DFT results

Compound & Symmetry & Case & Method & Remark & Result & experiment \\
\hline
Nb$_{2}$Tl intermetallic & I4/mmm, No. 139 & - & HISS & - & mean atomic volume 19.3 Å^3/atom & - \\
lead lanthanum niobium oxide (Pb$_{2}$LaNbO$_{6}$) & I4/m, No. 87 & lattice parameters set to Ba$_{2}$LaNbO$_{6}$ values & HSE06 & - & calculated smallest valence-to-conduction band gap at the same k-point 2.965 eV & - \\
magnesium cadmium zinc telluride (MgCd$_{2}$ZnTe$_{4}$) & I-4, No. 82 & - & r²SCAN & - & mean atomic volume 33.1 Å^3/atom & - \\
RbVCl3 & P63/mmc & - & LDA & not the ground state & maximum local spin moment 2.015 μ_B & ordered moment 2.3 μB (for V, extrapolated to 0 K) \\
radium indium bromide (RaIn$_{2}$Br$_{6}$) & R3, No. 146 & - & rVV10 & - & electron band mass 0.93 m_0 & - \\
LiAsN$_{2}$ & I-42d, No. 122 & - & HSE06 & - & calculated smallest valence-to-conduction band gap at the same k-point 5.158 eV; polycrystalline shear modulus in the Voigt-Reuss-Hill approximation 74.57 GPa; Young's modulus (Voigt–Reuss–Hill average) 184.2 GPa; elastic stiffness c11 200.4 GPa; elastic stiffness c12 35.70 GPa; elastic stiffness c13 103.0 GPa & - \\
Pt$_{2}$NiGa intermetallic & P4/mmm, No. 123 & - & HSE06 & - & mean atomic volume 13.9 Å^3/atom & - \\
IrNiCu intermetallic & I4mm, No. 107 & lattice parameters set to CoNiCu values & r²SCAN & - & near-Fermi-level density of states (DOS, window half-width ≈ 0.2 eV) 1.032 states/eV per atom; mean magnitude of the group velocity on the Fermi surface 3.084 10⁵ m/s & - \\
Zn$_{3}$PCl$_{2}$I & Pm, No. 6 & - & TASK & - & electron band mass 0.35 m_0 & - \\
Ru2CoAl3 & Cmmm & - & SevenNet-l3i5 (machine-learned potential) & - & mean atomic volume 13.0 Å^3/atom & - \\
HfNbPd4 & Pmmm & - & PBEsol & - & v$_{L}$ (polycrystal) 4.811 km s⁻¹; speed of sound (shear waves, polycrystal) 2.240 km s⁻¹; Θ$_{D}$ (elastic) 297.9 K & - \\
fergusonite lutetium tantalate & C2/c, No. 15 & -1% [001] uniaxial strain & r²SCAN & - & calculated smallest valence-to-conduction band gap at the same k-point 4.747 eV & - \\